RPBE gives volume self-diffusion in aluminum (remark: the same calculation in r2SCAN missed its lab check) a formation energy of an Al vacancy, E_f^vac of 0.65 eV and a SIA formation energy of Al of 2.84 eV.
r²SCAN predicts that Al self-diffusion along the coherent interface of Al(111) with Ti-terminated TiN(111) (1:1 heterointerface supercell, azimuthal angle 0°, misfit strain of -5.6% and -5.6% accommodated in TiN) (remark: this method missed its lab check; an idealized interface) has a formation energy of an Al vacancy, E_f^vac of 0.73 eV.